First-principles data

We ran r2SCAN molecular dynamics on one impact of a neutral 50 eV Ar atom on initially bare Si(100), with buckled dimers (p(2×2)), after adding 10.2 Cl per nm² (incident along the normal, aimed at a point 0.1 Å from the highest atom, which is Cl, on a line that passes 0.10 Å from Cl 1.0 Å above the top and 1.68 Å from Si at the top, slab at 0 K, depths below the host's highest atom, negative above it) (remark: one trajectory, not a mean) and found that its distance of the incident particle from the nearest target atom 61.7 fs into the simulation is 2.95 Å, its distance of the incident particle from the nearest target atom 102.9 fs into the simulation is 3.18 Å and its distance of the incident particle from the nearest target atom 144.9 fs into the simulation is 3.87 Å.
When one impact of a neutral 25 eV Ar atom on amorphous SiO2 with 4.1 Si-CH3 per nm² (normal incidence, impact parameter 1.54 Å to O (3.2 Å below the top) and 1.40 Å to another O (5.8 Å below the top), slab at 0 K, depths below the host's highest atom, negative above it) is calculated with r2SCAN molecular dynamics (remark: one trajectory, not a mean; a learned potential made the glass), the distance of the incident particle from the nearest target atom 1.2 fs into the simulation is 3.03 Å, the distance of the incident particle from the nearest target atom 7.1 fs into the simulation is 2.83 Å, the distance of the incident particle from the nearest target atom 13 fs into the simulation is 2.78 Å, the distance of the incident particle from the nearest target atom 18.9 fs into the simulation is 2.87 Å, the distance of the incident particle from the nearest target atom 24.8 fs into the simulation is 3.10 Å and the distance of the incident particle from the nearest target atom 30.7 fs into the simulation is 2.69 Å.
When one impact of a neutral 25 eV Xe atom on Cl-covered Si0.5Ge0.5(100)(2×1) (two Cl per dimer, one on each atom) (incident along the surface normal, aim point 0.1 Å from the topmost Si, trajectory 0.64 Å from Cl (1.9 Å above the top) and 0.10 Å from a top Si, T = 0 K, depth measured down from the topmost host atom (negative above)) is calculated with r2SCAN molecular dynamics (remark: one trajectory, not a mean), the distance of the incident particle from the nearest target atom 1.3 fs into the simulation is 4.08 Å, the distance of the incident particle from the nearest target atom 11.6 fs into the simulation is 3.46 Å, the distance of the incident particle from the nearest target atom 22.3 fs into the simulation is 2.84 Å, the distance of the incident particle from the nearest target atom 33.4 fs into the simulation is 2.30 Å, the distance of the incident particle from the nearest target atom 43.3 fs into the simulation is 2.11 Å and the distance of the incident particle from the nearest target atom 46.2 fs into the simulation is 2.14 Å.
When one impact of a neutral 25 eV Ar atom on freestanding graphene (θ = 0° from the surface normal, impact parameters b1 = 0.76 Å and b2 = 0.86 Å (both top-layer C), T_slab = 0 K, depth = 0 at the topmost host atom, negative above) is calculated with r2SCAN molecular dynamics (remark: one trajectory, not a mean), the distance of the incident particle from the nearest target atom 1.2 fs into the simulation is 3.41 Å, the distance of the incident particle from the nearest target atom 7.1 fs into the simulation is 2.78 Å, the distance of the incident particle from the nearest target atom 13.1 fs into the simulation is 2.19 Å, the distance of the incident particle from the nearest target atom 20 fs into the simulation is 1.75 Å, the distance of the incident particle from the nearest target atom 23.6 fs into the simulation is 1.71 Å and the distance of the incident particle from the nearest target atom 46.2 fs into the simulation is 2.63 Å.
We ran r2SCAN molecular dynamics on one impact of a neutral 25 eV Kr atom on bare W(110) (incident along the normal, aimed at a point 0.1 Å from the highest W atom, on a line that passes 0.10 Å from W at the top and 1.48 Å from W 2.1 Å below the top, slab at 0 K, depths below the host's highest atom, negative above it) (remark: one trajectory, not a mean) and found that its distance of the incident particle from the nearest target atom 1.3 fs into the simulation is 4.40 Å, its distance of the incident particle from the nearest target atom 9.8 fs into the simulation is 3.75 Å, its distance of the incident particle from the nearest target atom 18.4 fs into the simulation is 3.10 Å, its distance of the incident particle from the nearest target atom 27 fs into the simulation is 2.45 Å, its distance of the incident particle from the nearest target atom 36.2 fs into the simulation is 1.83 Å and its distance of the incident particle from the nearest target atom 42.6 fs into the simulation is 1.66 Å.
We ran r2SCAN molecular dynamics on one impact of a neutral 5 eV O atom on free monolayer of h-BN (incident along the normal, aimed at a point 0.1 Å from the highest B atom, on a line that passes 0.10 Å from B at the top and 1.38 Å from N at the top, slab at 0 K, depths below the host's highest atom, negative above it) (remark: one trajectory, not a mean) and found that its distance of the incident particle from the nearest target atom 1.2 fs into the simulation is 3.11 Å, its distance of the incident particle from the nearest target atom 9.2 fs into the simulation is 2.48 Å, its distance of the incident particle from the nearest target atom 17.3 fs into the simulation is 1.84 Å, its distance of the incident particle from the nearest target atom 26.8 fs into the simulation is 1.12 Å, its distance of the incident particle from the nearest target atom 50.7 fs into the simulation is 2.35 Å and its distance of the incident particle from the nearest target atom 70.4 fs into the simulation is 3.09 Å.
We ran r2SCAN molecular dynamics on one impact of a neutral 15 eV Ar atom on bare GaN(10-10) (incident along the normal, on a line that passes 1.79 Å from N at the top and 1.80 Å from Ga 0.3 Å below the top, slab at 0 K, depths below the host's highest atom, negative above it) (remark: one trajectory, not a mean) and found that its distance of the incident particle from the nearest target atom 63.2 fs into the simulation is 2.29 Å, its distance of the incident particle from the nearest target atom 79.8 fs into the simulation is 2.80 Å, its distance of the incident particle from the nearest target atom 93.9 fs into the simulation is 3.17 Å, its distance of the incident particle from the nearest target atom 107.9 fs into the simulation is 3.64 Å and its distance of the incident particle from the nearest target atom 121.9 fs into the simulation is 4.08 Å.
When one impact of a neutral 25 eV Ar atom on reconstructed bare monoclinic HfO2(001) (normal incidence, impact parameter 1.65 Å to O (0.1 Å below the top) and 1.17 Å to another O (1.7 Å below the top), slab at 0 K, depths below the host's highest atom, negative above it) is calculated with r2SCAN molecular dynamics (remark: one trajectory, not a mean), the distance of the incident particle from the nearest target atom 1.2 fs into the simulation is 3.37 Å, the distance of the incident particle from the nearest target atom 7.1 fs into the simulation is 2.82 Å, the distance of the incident particle from the nearest target atom 13 fs into the simulation is 2.34 Å, the distance of the incident particle from the nearest target atom 19 fs into the simulation is 2.03 Å, the distance of the incident particle from the nearest target atom 25.2 fs into the simulation is 2.05 Å and the distance of the incident particle from the nearest target atom 31.8 fs into the simulation is 1.87 Å.